{"formula": "C6H10Cl4N4Pt", "sg": "P-1", "xc": "r2SCAN+D3(BJ)", "formation energy per atom [eV per atom]": -0.27}
{"formula": "Hf2TaWNi2Si6", "sg": "Cm", "xc": "SevenNet-0 (machine-learned potential)", "formation energy per atom [eV per atom]": -0.44}
{"formula": "V2Re2S3Te5", "sg": "P3m1, no. 156", "xc": "r2SCAN+rVV10", "remark": "doubtful", "formation energy per atom [eV per atom]": -0.31}
{"formula": "Hg2Mg2SeTe3", "sg": "P3m1", "xc": "DFT-r2SCAN", "formation energy per atom [eV per atom]": -0.62}
{"formula": "FeRh2In", "sg": "P4/mmm", "xc": "r2SCAN+rVV10", "formation energy per atom [eV per atom]": -0.35}
{"formula": "PtPdNiGa", "sg": "Pmmm, no. 47", "xc": "DFT-PBEsol", "formation energy per atom [eV per atom]": -0.43}
{"formula": "MgIr2S6", "sg": "Cmmm", "xc": "MS1", "remark": "doubtful: it includes the strain energy of another functional's geometry", "formation energy per atom [eV per atom]": -0.19}
{"formula": "Zr2Ag2Ga3Sn", "sg": "Fmmm", "xc": "DFT-HSE06", "formation energy per atom [eV per atom]": -0.40}
{"formula": "ScVCr2O6", "sg": "R3, no. 146", "xc": "DFT-r2SCAN", "remark": "not the ground state", "formation energy per atom [eV per atom]": -2.82}
{"formula": "Ga5N2As2Sb", "sg": "R3m, no. 160", "xc": "vdW-DF-cx", "remark": "doubtful: it includes the strain energy of another functional's geometry", "formation energy per atom [eV per atom]": -0.06}
{"formula": "Ga7AlTe3Se5", "sg": "P3m1, no. 156", "xc": "DFT-r2SCAN", "remark": "doubtful: it includes the strain energy of another functional's geometry", "formation energy per atom [eV per atom]": -0.59}
{"formula": "Au3Cu4Si", "sg": "P4/mmm, no. 123", "xc": "PET-OMat-S (machine-learned potential)", "formation energy per atom [eV per atom]": -0.01}
{"formula": "Al2Cu", "sg": "I4_1/amd, no. 141", "xc": "DFT-PBEsol", "formation energy per atom [eV per atom]": -0.10, "observed": "Al2Cu (I4/mcm): formation enthalpy = -9.75 kcal/mol (298 K)"}
{"formula": "Ga4BAs3Sb2", "sg": "Cm, no. 8", "xc": "optB88-vdW", "remark": "doubtful: it includes the strain energy of another functional's geometry", "formation energy per atom [eV per atom]": -0.12}
{"formula": "HfZrTi2S4Se4", "sg": "C2/m, no. 12", "xc": "BEEF-vdW", "remark": "doubtful: it includes the strain energy of another functional's geometry", "formation energy per atom [eV per atom]": -1.28}
{"formula": "Li2CuBiS4", "sg": "Pc, no. 7", "xc": "DFT-r2SCAN", "formation energy per atom [eV per atom]": -0.68}